- vapor-phase conversion of Pt(CH3)2(CO) into PtH(GeH3)(CH3)2(CO) via GeH4 oxidative addition: ωB97X-D3(BJ) (remark: a species has a lower, rearranged form; the bond is only partly broken in the product) q(Pt) (Hirshfeld, product) 0.27 e
- the gas-phase oxidative addition Pt(CH3)2(cod) + HF → PtH(CH3)2(cod)F, cod: 1,5-cyclooctadiene: ωB97X-D3(BJ) (remark: the path may end in a higher isomer of the product) q(Pt) (Hirshfeld, product) 0.50 e